Computed values

In₃Ga₄P₄As₃ in R3m, No. 160 | SevenNet-l3i5 (machine-learned potential) | formation energy: -0.3 eV per atom